Simulation summary

Calculations on the TaC(100)-supported Cu_5 cluster (bare support) (non-reacted adsorption configuration) with r2SCAN+rVV10 (remark: this method missed its lab check) yield an energy of the heaped or upright form less the flat-lying form of -0.12 eV.